## Ti3CN2 (P-3m1)
PET-OMat-S (machine-learned potential) results
volume: 10 Å³/atom

## θ-aluminum(III) oxide, (001) slab, 10.9 Å thick film
DFT-LDA results
electron affinity: 4.0 eV
measured: Al2O3 (phase not stated): electron affinity 1 eV

## Mg₂Zn₃O₅ (Cm)
HSE06 hybrid DFT results
computed widest gap near the Fermi level: 3.383 eV
computed gap between filled and empty levels: 3.383 eV
measured: Zn0.6Mg0.4O (alloy, wurtzite, P63mc): optical gap 4.35 eV (film, 298 K, direct-gap plot, excitonic edge, barrier layer, optical transmittance)

## δ-Al₃Ni₂, (0001) slab, 19.6 Å thick film
DFT (PBE) results
mean distance to the nearest neighbour: 2.439 Å
distance between the film's outermost nuclei: 18.05 Å
shortest distance between two atoms: 2.425 Å